Relaxed structures from a DFT study of these cases:
- the reaction Zr* + CO(g) → Zr(CO)* at the added Zr atom (originally bonded to 6 F) on β-ZrF4(100) with one added ZrF4 unit
- the reaction Zr(CO)* + 4 F* → ZrF4(CO)(g) at the added Zr atom (originally bonded to 6 F) on β-ZrF4(100) with one added ZrF4 unit
- the reaction Zr* + 4 F* → ZrF4(g) at the added Zr atom (originally bonded to 6 F) on β-ZrF4(100) with one added ZrF4 unit
- the reaction Zr* + 4 F* + CO(g) → ZrF4(CO)(g) at the added Zr atom (originally bonded to 6 F) on β-ZrF4(100) with one added ZrF4 unit
- the etch reaction ZrF4(s) + CO(g) → ZrF4(CO)(g) of bulk ZrF4 (C2/c)
- the added Zr atom (originally bonded to 6 F) carrying 1 CO on β-ZrF4(100) with one added ZrF4 unit

They can include metastable forms and reference structures, such as a clean host or a free molecule. Learned potentials proposed many of the starting structures, and made any amorphous part.

A slab (CF132OZr33), relaxed in r2SCAN+rVV10 with the first 54 atoms held:
167
Lattice="12.5928 0 0 3.1541 12.1914 0 0 0 35" pbc="T T F"
F 8.293 0.229 6.013
F 3.203 1.425 6
F 3.574 6.325 6.014
F 11.076 7.521 6
F 10.513 4.226 6.604
F 6.764 6.041 6.618
F 5.794 10.322 6.604
F 14.638 12.137 6.617
F 1.495 4.386 6.896
F 9.369 10.482 6.896
F 5.878 0.895 7.079
F 13.751 6.991 7.079
F 4.005 3.724 7.285
F 11.879 9.819 7.285
Zr 4.113 1.719 7.613
Zr 2.83 5.574 7.57
Zr 11.987 7.815 7.613
Zr 10.704 11.67 7.57
F 10.845 2.102 8.087
F 6.126 8.197 8.088
F 8.74 5.354 8.188
F 4.021 11.45 8.188
F 11.486 5.972 8.32
F 6.767 12.068 8.32
F 4.787 5.819 8.4
F 12.66 11.915 8.4
Zr 11.532 0.152 8.48
Zr 10.416 4.125 8.471
Zr 6.812 6.248 8.48
Zr 5.697 10.221 8.471
F 7.436 0.999 9.049
F 2.662 2.151 9
F 2.717 7.094 9.049
F 10.536 8.247 9.001
F 0.376 1.393 9.327
F 5.309 2.244 9.284
F 8.855 3.015 9.265
F 12.305 3.808 9.312
F 6.688 4.335 9.289
F 8.249 7.488 9.327
F 13.182 8.34 9.285
F 4.135 9.111 9.265
F 7.586 9.904 9.312
F 14.561 10.431 9.289
F 2.225 4.56 9.396
F 10.1 10.656 9.396
F 10.72 0.757 10.428
Zr 7.088 2.545 10.386
Zr 1.327 2.974 10.4
F 10.132 5.055 10.414
F 6.001 6.853 10.428
Zr 2.369 8.641 10.386
Zr 9.201 9.069 10.4
F 5.413 11.15 10.414
F 14.066 7.053 11.432
F 11.01 9.427 11.426
F 6.194 0.982 11.46
F 1.843 1.195 11.456
F 8.641 1.626 11.483
F 3.099 3.362 11.488
F 5.616 3.498 11.546
F 8.036 4.03 11.467
F 9.708 7.299 11.451
F 3.925 7.74 11.51
F 3.32 10.14 11.475
F 8.668 10.738 11.534
F 12.289 2.456 11.566
F 13.411 4.634 11.563
F 7.552 8.556 11.555
F 13.514 9.581 11.565
Zr 9.383 5.385 12.333
F 7.49 6.172 12.314
Zr 4.671 11.488 12.349
F 12.229 0.099 12.353
Zr 10.609 1.468 12.364
F 10.302 3.485 12.367
Zr 5.892 7.559 12.37
F 5.583 9.594 12.414
F 5.085 5.702 12.813
F 11.391 5.684 12.771
F 6.676 11.808 12.772
F 13.004 11.783 12.768
F 10.593 11.329 12.978
Zr 12.155 9.928 13.124
F 4.627 1.793 13.198
Zr 4.302 3.806 13.17
F 2.683 5.181 13.211
Zr 13.393 5.996 13.178
F 12.453 7.894 13.171
Zr 8.695 12.088 13.173
F 2.22 7.442 13.849
F 9.37 6.736 13.942
F 10.467 9.022 13.905
F 1.493 0.613 13.991
F 9.286 1.799 13.965
F 2.61 2.801 13.969
F 6.271 3.627 14.031
F 8.663 4.336 14.015
F 4.639 7.948 14.046
F 7.133 7.898 14.037
F 8.364 10.19 14.02
F 6.909 1.207 14.074
F 11.798 1.847 14.087
F 13.05 4.041 14.055
F 13.994 9.761 14.141
F 3.882 10.408 14.067
Zr 0.974 2.309 15.133
Zr 7.849 2.756 15.148
F 4.183 4.439 15.122
F 12.835 6.291 15.115
Zr 8.884 8.396 15.099
Zr 3.061 8.801 15.112
F 11.886 10.871 15.059
F 4.875 0.207 15.151
F 10.687 7.625 15.925
F 9.635 3.15 16.122
F 3.535 6.927 16.085
F 2.655 1.424 16.215
F 1.923 3.81 16.232
F 14.042 8.208 16.226
F 7.299 9.192 16.191
F 9.705 9.975 16.247
F 0.217 0.684 16.25
F 8.273 0.959 16.258
F 6.093 2.305 16.279
F 7.487 4.356 16.431
F 8.292 6.909 16.408
F 15.05 10.427 16.417
F 12.17 3.073 16.501
F 4.639 9.192 16.473
Zr 3.358 5.108 17.043
Zr 11.179 11.199 16.989
Zr 4.537 1.19 17.056
F 5.421 5.477 17.114
Zr 12.397 7.245 17.148
F 12.142 9.399 17.066
F 11.487 5.425 17.32
F 14.073 5.921 17.344
F 6.837 11.475 17.253
F 6.281 0.025 17.432
F 4.051 3.173 17.471
F 13.085 11.771 17.629
Zr 6.108 9.684 17.892
Zr 15.161 11.81 17.897
Zr 10.707 3.498 17.984
Zr 7.299 5.804 17.967
F 6.182 7.618 17.977
F 4.494 11.192 18.071
F 9.182 4.928 18.226
F 10.705 7.724 18.422
F 11.745 1.513 18.466
F 9.316 2.344 18.618
F 8.052 9.563 18.648
F 13.168 7.717 18.829
F 10.662 10.439 18.795
F 4.394 1.087 18.929
F 3.505 5.378 18.896
F 8.259 7.124 19.251
F 6.676 4.765 19.398
F 14.86 10.933 19.536
F 11.608 3.969 19.574
F 5.618 9.533 19.704
Zr 9.591 8.702 19.866
C 11.913 9.085 20.834
F 9.184 10.109 21.067
F 9.813 7.456 21.273
O 12.855 9.267 21.409

A slab (CF132OZr33), relaxed in r2SCAN+rVV10 with the first 54 atoms held:
167
Lattice="12.5928 0 0 3.1541 12.1914 0 0 0 35" pbc="T T F"
F 8.293 0.229 6.013
F 3.203 1.425 6
F 3.574 6.325 6.014
F 11.076 7.521 6
F 10.513 4.226 6.604
F 6.764 6.041 6.618
F 5.794 10.322 6.604
F 14.638 12.137 6.617
F 1.495 4.386 6.896
F 9.369 10.482 6.896
F 5.878 0.895 7.079
F 13.751 6.991 7.079
F 4.005 3.724 7.285
F 11.879 9.819 7.285
Zr 4.113 1.719 7.613
Zr 2.83 5.574 7.57
Zr 11.987 7.815 7.613
Zr 10.704 11.67 7.57
F 10.845 2.102 8.087
F 6.126 8.197 8.088
F 8.74 5.354 8.188
F 4.021 11.45 8.188
F 11.486 5.972 8.32
F 6.767 12.068 8.32
F 4.787 5.819 8.4
F 12.66 11.915 8.4
Zr 11.532 0.152 8.48
Zr 10.416 4.125 8.471
Zr 6.812 6.248 8.48
Zr 5.697 10.221 8.471
F 7.436 0.999 9.049
F 2.662 2.151 9
F 2.717 7.094 9.049
F 10.536 8.247 9.001
F 0.376 1.393 9.327
F 5.309 2.244 9.284
F 8.855 3.015 9.265
F 12.305 3.808 9.312
F 6.688 4.335 9.289
F 8.249 7.488 9.327
F 13.182 8.34 9.285
F 4.135 9.111 9.265
F 7.586 9.904 9.312
F 14.561 10.431 9.289
F 2.225 4.56 9.396
F 10.1 10.656 9.396
F 10.72 0.757 10.428
Zr 7.088 2.545 10.386
Zr 1.327 2.974 10.4
F 10.132 5.055 10.414
F 6.001 6.853 10.428
Zr 2.369 8.641 10.386
Zr 9.201 9.069 10.4
F 5.413 11.15 10.414
F 6.202 0.957 11.436
F 1.811 1.179 11.441
F 11.005 9.474 11.432
F 8.641 1.641 11.486
F 3.081 3.31 11.505
F 8.032 4.05 11.46
F 13.371 4.647 11.534
F 14.066 7.058 11.46
F 9.714 7.298 11.45
F 3.915 7.738 11.508
F 13.499 9.559 11.546
F 3.309 10.147 11.478
F 8.699 10.745 11.535
F 12.283 2.452 11.561
F 5.624 3.486 11.562
F 7.56 8.559 11.568
Zr 9.381 5.389 12.346
F 7.491 6.189 12.345
F 12.209 0.086 12.401
Zr 10.608 1.463 12.367
F 10.302 3.489 12.381
Zr 5.888 7.558 12.362
F 5.568 9.578 12.391
Zr 4.663 11.485 12.35
F 6.664 11.806 12.73
F 12.962 11.77 12.739
F 5.089 5.699 12.765
F 11.393 5.698 12.778
F 4.584 1.792 13.141
F 2.684 5.154 13.067
Zr 4.303 3.822 13.184
Zr 13.401 5.975 13.161
F 12.507 7.889 13.244
Zr 12.166 9.907 13.151
F 10.563 11.298 13.178
Zr 8.675 12.094 13.158
F 10.412 8.928 13.784
F 6.873 1.311 13.933
F 8.224 10.168 13.946
F 1.528 0.677 13.958
F 9.302 1.77 13.966
F 13.111 4.047 14.041
F 8.625 4.295 14.007
F 9.361 6.721 13.965
F 2.226 7.277 13.994
F 4.598 7.894 14.027
F 14.193 9.72 13.987
F 11.82 1.894 14.07
F 2.692 2.848 14.12
F 6.185 3.668 14.104
F 7.073 7.931 14.078
F 3.985 10.429 14.099
F 4.844 0.224 15.119
Zr 0.982 2.304 15.148
Zr 7.825 2.705 15.128
F 4.1 4.673 15.096
F 12.712 6.246 15.136
Zr 8.843 8.48 15.052
Zr 3.087 8.8 15.105
F 12.117 10.546 15.096
F 9.792 10.196 15.865
F 10.616 7.767 16.034
F 8.158 0.835 16.102
F 13.882 8.235 16.096
F 0.182 0.646 16.153
F 9.58 3.052 16.155
F 2.589 1.444 16.289
F 6.086 2.258 16.265
F 1.838 3.949 16.302
F 8.255 6.854 16.256
F 3.471 7.053 16.308
F 4.839 9.202 16.322
F 7.43 4.318 16.402
F 7.513 9.226 16.423
F 12.158 3.043 16.468
F 15.214 10.247 16.519
Zr 12.315 7.21 17.012
F 13.303 11.849 17.044
Zr 4.532 1.154 17.069
Zr 3.332 5.136 17.079
F 11.391 5.391 17.125
Zr 11.215 11.165 17.082
F 5.379 5.473 17.186
F 6.82 11.471 17.315
F 4.054 3.192 17.351
F 12.227 9.332 17.4
F 6.221 0.002 17.46
F 13.97 6.15 17.593
Zr 7.344 5.797 17.864
Zr 15.148 11.829 17.852
Zr 10.719 3.447 17.965
F 6.311 7.595 17.977
Zr 6.027 9.665 17.96
F 4.505 11.291 18.076
F 9.155 4.806 18.174
F 9.958 9.811 18.239
F 11.848 1.543 18.469
F 9.404 2.267 18.675
F 11.235 7.421 18.719
F 8.628 7.107 18.927
F 11.564 11.671 18.879
F 4.373 1.173 18.951
F 3.394 5.23 18.95
F 7.626 9.61 19.197
F 4.878 9.19 19.384
F 14.65 10.927 19.422
F 11.628 4.102 19.488
F 6.772 5.014 19.474
Zr 9.632 8.651 19.874
C 9.479 11.015 20.761
F 11.224 8.844 20.877
O 9.414 12.044 21.196
F 8.567 8.319 21.403

A slab (CF132OZr33), relaxed in r2SCAN+rVV10 with the first 54 atoms held:
167
Lattice="12.5928 0 0 3.1541 12.1914 0 0 0 35" pbc="T T F"
F 8.293 0.229 6.013
F 3.203 1.425 6
F 3.574 6.325 6.014
F 11.076 7.521 6
F 10.513 4.226 6.604
F 6.764 6.041 6.618
F 5.794 10.322 6.604
F 14.638 12.137 6.617
F 1.495 4.386 6.896
F 9.369 10.482 6.896
F 5.878 0.895 7.079
F 13.751 6.991 7.079
F 4.005 3.724 7.285
F 11.879 9.819 7.285
Zr 4.113 1.719 7.613
Zr 2.83 5.574 7.57
Zr 11.987 7.815 7.613
Zr 10.704 11.67 7.57
F 10.845 2.102 8.087
F 6.126 8.197 8.088
F 8.74 5.354 8.188
F 4.021 11.45 8.188
F 11.486 5.972 8.32
F 6.767 12.068 8.32
F 4.787 5.819 8.4
F 12.66 11.915 8.4
Zr 11.532 0.152 8.48
Zr 10.416 4.125 8.471
Zr 6.812 6.248 8.48
Zr 5.697 10.221 8.471
F 7.436 0.999 9.049
F 2.662 2.151 9
F 2.717 7.094 9.049
F 10.536 8.247 9.001
F 0.376 1.393 9.327
F 5.309 2.244 9.284
F 8.855 3.015 9.265
F 12.305 3.808 9.312
F 6.688 4.335 9.289
F 8.249 7.488 9.327
F 13.182 8.34 9.285
F 4.135 9.111 9.265
F 7.586 9.904 9.312
F 14.561 10.431 9.289
F 2.225 4.56 9.396
F 10.1 10.656 9.396
F 10.72 0.757 10.428
Zr 7.088 2.545 10.386
Zr 1.327 2.974 10.4
F 10.132 5.055 10.414
F 6.001 6.853 10.428
Zr 2.369 8.641 10.386
Zr 9.201 9.069 10.4
F 5.413 11.15 10.414
F 6.199 0.961 11.443
F 1.835 1.188 11.448
F 14.057 7.06 11.446
F 11.01 9.457 11.426
F 8.639 1.641 11.482
F 3.095 3.339 11.482
F 5.619 3.49 11.544
F 8.031 4.054 11.457
F 13.386 4.639 11.54
F 9.708 7.301 11.46
F 3.923 7.741 11.508
F 3.317 10.142 11.476
F 12.291 2.449 11.567
F 7.559 8.554 11.567
F 13.51 9.567 11.563
F 8.683 10.728 11.555
Zr 9.383 5.393 12.34
Zr 4.668 11.484 12.343
F 12.22 0.088 12.369
Zr 10.609 1.465 12.364
F 10.306 3.49 12.368
F 7.489 6.189 12.357
Zr 5.898 7.559 12.374
F 5.579 9.583 12.402
F 5.079 5.699 12.765
F 11.385 5.699 12.769
F 6.672 11.793 12.761
F 12.977 11.78 12.755
F 2.674 5.161 13.13
Zr 12.154 9.919 13.149
F 10.575 11.324 13.089
F 4.603 1.789 13.153
Zr 4.298 3.813 13.155
Zr 13.387 5.979 13.171
F 12.474 7.9 13.235
Zr 8.681 12.093 13.172
F 10.395 8.976 13.803
F 2.221 7.364 13.896
F 1.517 0.637 13.965
F 6.881 1.282 13.982
F 9.29 1.796 13.952
F 2.66 2.813 14.026
F 6.218 3.664 14.049
F 13.078 4.009 14.019
F 8.638 4.319 13.988
F 9.358 6.714 13.996
F 4.621 7.902 14.025
F 11.802 1.849 14.08
F 7.12 7.935 14.1
F 14.11 9.772 14.055
F 8.307 10.205 14.055
F 3.942 10.412 14.075
Zr 0.986 2.297 15.124
Zr 7.83 2.744 15.11
F 4.13 4.573 15.085
F 12.804 6.218 15.107
Zr 8.903 8.446 15.108
Zr 3.06 8.795 15.076
F 11.97 10.639 15.086
F 4.87 0.231 15.152
F 10.745 7.717 15.939
F 8.208 0.943 16.141
F 9.604 3.147 16.109
F 13.881 8.255 16.113
F 0.235 0.653 16.182
F 2.66 1.396 16.244
F 3.496 7.041 16.204
F 9.778 10.028 16.183
F 6.083 2.324 16.259
F 1.905 3.801 16.256
F 4.822 9.198 16.295
F 7.465 4.387 16.36
F 7.449 9.216 16.407
F 12.161 3.044 16.474
F 8.378 6.936 16.475
F 15.233 10.222 16.524
F 13.373 11.862 16.823
Zr 3.342 5.118 17.018
Zr 4.555 1.187 17.075
F 5.401 5.509 17.062
Zr 12.396 7.233 17.127
Zr 11.262 11.264 17.09
F 11.478 5.409 17.248
F 14.074 5.949 17.302
F 6.284 0.066 17.432
F 4.066 3.196 17.414
F 12.107 9.41 17.404
F 6.88 11.457 17.404
Zr 15.111 11.834 17.808
Zr 10.697 3.491 17.945
Zr 7.274 5.765 17.892
Zr 5.973 9.686 17.883
F 6.263 7.602 17.978
F 4.485 11.273 18.021
F 9.165 4.938 18.178
F 11.718 1.528 18.446
F 10.577 7.504 18.49
F 9.287 2.393 18.603
F 10.048 10.208 18.717
F 11.883 11.841 18.791
F 3.5 5.355 18.878
F 13.049 7.528 18.899
F 4.415 1.177 18.958
F 7.666 9.539 19.168
F 6.66 4.721 19.327
F 8.235 6.988 19.398
F 14.647 10.902 19.379
F 11.558 4.025 19.547
F 5.033 9.292 19.475
Zr 9.424 8.611 19.674
C 11.775 9.086 20.6
O 12.708 9.403 21.127
F 9.259 8.66 21.553

A slab (CF132OZr33), relaxed in r2SCAN+rVV10 with the first 54 atoms held:
167
Lattice="12.5928 0 0 3.1541 12.1914 0 0 0 35" pbc="T T F"
F 8.293 0.229 6.013
F 3.203 1.425 6
F 3.574 6.325 6.014
F 11.076 7.521 6
F 10.513 4.226 6.604
F 6.764 6.041 6.618
F 5.794 10.322 6.604
F 14.638 12.137 6.617
F 1.495 4.386 6.896
F 9.369 10.482 6.896
F 5.878 0.895 7.079
F 13.751 6.991 7.079
F 4.005 3.724 7.285
F 11.879 9.819 7.285
Zr 4.113 1.719 7.613
Zr 2.83 5.574 7.57
Zr 11.987 7.815 7.613
Zr 10.704 11.67 7.57
F 10.845 2.102 8.087
F 6.126 8.197 8.088
F 8.74 5.354 8.188
F 4.021 11.45 8.188
F 11.486 5.972 8.32
F 6.767 12.068 8.32
F 4.787 5.819 8.4
F 12.66 11.915 8.4
Zr 11.532 0.152 8.48
Zr 10.416 4.125 8.471
Zr 6.812 6.248 8.48
Zr 5.697 10.221 8.471
F 7.436 0.999 9.049
F 2.662 2.151 9
F 2.717 7.094 9.049
F 10.536 8.247 9.001
F 0.376 1.393 9.327
F 5.309 2.244 9.284
F 8.855 3.015 9.265
F 12.305 3.808 9.312
F 6.688 4.335 9.289
F 8.249 7.488 9.327
F 13.182 8.34 9.285
F 4.135 9.111 9.265
F 7.586 9.904 9.312
F 14.561 10.431 9.289
F 2.225 4.56 9.396
F 10.1 10.656 9.396
F 10.72 0.757 10.428
Zr 7.088 2.545 10.386
Zr 1.327 2.974 10.4
F 10.132 5.055 10.414
F 6.001 6.853 10.428
Zr 2.369 8.641 10.386
Zr 9.201 9.069 10.4
F 5.413 11.15 10.414
F 6.159 0.958 11.413
F 14.032 7.044 11.412
F 11.018 9.465 11.41
F 1.853 1.197 11.451
F 8.628 1.624 11.489
F 3.109 3.378 11.464
F 8.038 4.039 11.47
F 9.71 7.298 11.468
F 3.917 7.733 11.508
F 3.323 10.138 11.473
F 12.297 2.442 11.572
F 5.629 3.483 11.559
F 13.401 4.627 11.558
F 7.56 8.544 11.553
F 13.518 9.557 11.577
F 8.68 10.717 11.568
Zr 9.384 5.388 12.347
F 7.488 6.17 12.348
Zr 4.672 11.486 12.341
F 12.222 0.083 12.351
Zr 10.606 1.457 12.365
F 10.309 3.48 12.351
Zr 5.9 7.558 12.366
F 5.589 9.583 12.377
F 5.073 5.701 12.784
F 11.382 5.693 12.781
F 6.675 11.792 12.781
F 12.98 11.777 12.771
Zr 12.136 9.918 13.148
F 10.581 11.353 13.07
F 4.572 1.797 13.18
Zr 4.289 3.815 13.156
F 2.681 5.196 13.194
Zr 13.388 5.996 13.16
F 12.432 7.894 13.226
Zr 8.688 12.111 13.16
F 10.337 8.983 13.747
F 2.212 7.46 13.775
F 6.887 1.363 13.87
F 2.562 2.837 13.913
F 1.495 0.62 13.973
F 9.312 1.799 13.979
F 13.022 4.05 14.038
F 8.693 4.291 14.02
F 9.347 6.695 14.016
F 4.655 7.919 14.031
F 7.151 7.937 14.047
F 11.805 1.823 14.082
F 6.227 3.698 14.059
F 14.055 9.784 14.082
F 8.336 10.252 14.096
F 3.954 10.388 14.052
Zr 3.053 8.784 15.046
Zr 0.974 2.324 15.104
Zr 7.814 2.732 15.106
F 4.12 4.402 15.127
F 12.923 6.269 15.118
Zr 8.903 8.456 15.102
F 11.857 10.57 15.089
F 4.984 0.271 15.162
F 10.815 7.732 15.849
F 8.062 0.819 16.02
F 3.441 6.883 16.001
F 2.756 1.479 16.116
F 13.989 8.273 16.209
F 7.267 9.218 16.226
F 0.357 0.712 16.271
F 6.114 2.347 16.324
F 9.49 2.962 16.29
F 1.873 3.799 16.281
F 7.491 4.445 16.318
F 15.235 10.371 16.327
F 12.095 3.059 16.42
F 4.653 9.04 16.45
F 9.7 9.913 16.369
F 8.389 7.023 16.522
F 13.326 11.868 16.736
Zr 3.338 5.1 17.028
F 5.405 5.535 17.016
Zr 4.555 1.191 17.073
Zr 12.413 7.254 17.122
Zr 11.237 11.25 17.123
F 11.466 5.444 17.188
F 6.745 11.495 17.225
F 14.086 5.955 17.373
F 12.159 9.433 17.379
F 4.066 3.191 17.505
F 9.37 12.18 17.507
Zr 15.051 11.832 17.744
Zr 5.993 9.707 17.834
Zr 7.268 5.784 17.873
Zr 10.725 3.553 17.983
F 6.247 7.621 18.022
F 9.186 5.02 18.135
F 4.39 11.132 18.068
F 10.489 7.569 18.347
F 11.616 1.515 18.389
F 7.909 9.625 18.736
F 11.861 12.135 18.674
F 4.283 1.072 18.942
F 3.575 5.451 18.864
F 12.91 7.498 18.933
F 9.393 2.646 18.984
F 10.358 10.204 18.966
F 6.667 4.706 19.288
F 14.523 10.842 19.255
F 11.857 4.054 19.415
F 8.2 6.994 19.445
Zr 9.447 8.598 19.645
F 5.532 9.504 19.674
F 10.316 8.41 21.305
C 7.636 9.033 21.489
O 6.937 9.129 22.356
